{"compound": "reduced-density amorphous InGaZnO4 (ρ = 5.24 g cm⁻³)", "system": "Zn atom (with a share of the trapped electrons; neighbours O at 2.03, 2.13 and 2.15 Å; nearest metal Ga at 2.51 Å; 1.64 Å from the defect) at an O vacancy holding one H (charge -1; as H on metal; the missing O was bonded to 1 Ga and 2 Zn; nearest metals Zn at 1.6 Å, Ga at 1.7 Å, Zn at 2.1 Å, Zn at 2.8 Å and Zn at 3.7 Å)", "method": "HSE06 ΔSCF on r²SCAN geometries", "remark": "not checked against measurements; a learned potential made the glass; it may ionize in a larger cell; metals trap two of the electrons, and in HSE06 such forms are almost never as stable as charge +1; without the cell's charged background, about 0.2 eV higher per unit of positive charge", "Zn 2p core-level binding energy shift relative to the Zn average in the defect-free film [eV]": -0.10}
{"compound": "*CHCHCCH → *CHCCHC + *H over Ru(10-11)", "method": "rev-vdW-DF2", "remark": "this method missed its lab check", "activation energy from the adsorbed reactant [eV]": 0.49}
{"compound": "bcc Mo(110) roughened by 0.75 monolayer of its own atoms on random lattice sites", "system": "mean of 2 samples, 112 Å² surface cell", "method": "LAK + Boltzmann transport", "remark": "the same calculation in r2SCAN missed its lab check", "diffusivity of surface scattering, 1 - p (0 if perfectly specular)": 0.669, "resistivity increase due to surface scattering times film thickness, per surface, for thick films, averaged over the direction of current flow [μΩ cm nm]": 7.28, "Δρ·d per surface, thick-film limit, I ∥ [001] [μΩ cm nm]": 8.81, "Δρ·d per surface, thick-film limit, I ∥ [1-10] [μΩ cm nm]": 5.76}
{"compound": "monoclinic HfO2", "space_group": "P21/c", "system": "As on O's site, on the O site with 4 Hf neighbours at a mean 2.20 Å, net spin 0 μB at charge +3 and 1 μB at charge +2, in a metastable form at charge +2", "method": "HSE06", "remark": "it has rearranged away from the named sites; one charge is never the lowest (negative U); the host also self-traps holes; such energies were too low in their lab check", "vertical photoluminescence energy for hole capture at charge +2 [eV]": 1.86, "E_abs for hole photoemission to the valence band from q = +3 (vertical) [eV]": 5.30}